First-principles data

[r2SCAN+rVV10] otherwise H-saturated Si(001)(2×1), reaction SiH2I2(g) → SiH2I* + I* (dissociative adsorption) at neighbouring atoms of two dimers in one row (bare Si and bare Si), A = 2.36 nm² per surface cell (remark: not checked against measurements): precursor-state adsorption energy before reaction (negative = bound) = -0.51 eV, E(product) − E(separated reactants) = -2.83 eV